Computed values

When Bi2Te3 (R-3m) is measured, the electron affinity is 5.2 eV. r2SCAN+D3(BJ) gives a free-standing 2D crystal of rhombohedral Bi₂Te₃ in No. 160 (1-layer slab) an electron affinity of 4.37 eV.
sX-LDA gives the rhombohedral NaLuSe₂ (112̄0) surface in No. 166 (thickness t = 4.0 Å) an electron affinity of 3.20 eV.
HSE12s predicts that hexagonal ScAgGa in No. 187 has a bulk modulus of 89 GPa.
DFT (PBEsol) predicts that tetragonal NaLiMnI₄ in No. 82 has a volume of 39.3 Å³/atom.